tetragonal LaNiPdAs2 (I-4m2, tetragonal), +1.5% (110) biaxial strain
functional: rev-vdW-DF2
min. optical phonon freq. at Γ (imag. as negative): -45.93 cm⁻¹

trigonal MoTa2V3C3 (P3m1, trigonal)
functional: optPBE-vdW
atomic volume: 12.3 Å³/atom

hexagonal Pt3Ir3GeSi2 (P-62m, hexagonal)
functional: PET-OMAD-S (machine-learned potential)
ΔHf: -0.29 eV/atom

rhombohedral Zn3In2O6 (R3m, rhombohedral), (0001) plane strained biaxially by +3%, remaining dimensions unchanged
functional: PET-OMAD-S (machine-learned potential)
min. optical phonon freq. at Γ (imag. as negative): 54.76 cm⁻¹